Computed values

HSE06 hybrid DFT predicts that SnSiO3 (P2/c) has an E_form of -2.22 eV/atom.
DFT (PBEsol) gives Y5CS4 (I4/m) an incompressibility of 103 GPa.
r²SCAN+rVV10 predicts that CdSrSb (C2/m, No. 12) has an incompressibility of 40 GPa.
r²SCAN+rVV10 gives a (331) slab of Rh2MgSb (Fm-3m, No. 225) an E_surf of 1.19 J/m2.
r²SCANh predicts that SnHgCu2SeS3 (Cm, No. 8) has an E_form of -0.41 eV/atom.
r²SCAN+rVV10 predicts that Ca2ZnAsN (P21/m) has a cell volume per atom of 19.3 Å^3/atom.
r²SCAN+rVV10 predicts that AgTe3 (Im-3m, No. 229) has a G of 24 GPa and a Young's modulus E of 64 GPa.
r2SCAN meta-GGA gives SnPt2BaSb (P2_1/m, No. 11) a cell volume per atom of 24.2 Å^3/atom.
r2SCAN meta-GGA gives a (100) slab of AuReNb6 (Pm-3, No. 200) (remark: on the Nb side of (100), next to Nb) a kinetic barrier to dissociation of surface-bound H2O with the r2SCAN meta-GGA of 0.28 eV, a r2SCAN dissociative adsorption energy of H2O (adjacent fragments) of -2.30 eV and an energy of the H2O dissociation transition state with the r2SCAN functional of -0.648 eV.
r²SCAN+rVV10 gives LiSrB3S6 (Cc) an E_form of -1.04 eV/atom.
r²SCAN+rVV10 gives the (001) surface of Pb2HfF8 (C2/m) an E_surf of 0.27 J/m2.
r²SCAN, for its lowest face predicts that HfSc4N4 (C2/m, No. 12) has an E_surf of 1.45 J/m2 and a Φ of 2.47 eV.